Computed values

| formula | system | functional | remark | result |
|---|---|---|---|---|
| bare Si(100), with buckled dimers (p(2×2)) | I atom (in I3Ti; bonded to Ti, and to Si of the surface; one of 2 alike) of reacted TiI4 (split into I3Ti (on Si) and I (on Si)), coverage 0.85 per nm² | r2SCAN+rVV10 | other products may be lower | bond length I-Ti 3.03 Å; bond length I-Si (to the surface) 2.57 Å; height above the adsorbate-free surface's top heavy atom 2.1 Å |
| a-Al2O3 with OH coverage of 7.2 nm⁻² | I atom (bonded to Ti) of intact adsorbed TiI4, at a coverage of 0.90/nm² | r2SCAN+rVV10 | one small patch, and a learned potential made the glass; the surface is metastable, as it has a lower form; partly dissociated, with a bond stretched by over 18%; a bond of the surface opens | bond length I-Ti 2.74 Å; height above the adsorbate-free surface's top heavy atom 2.4 Å |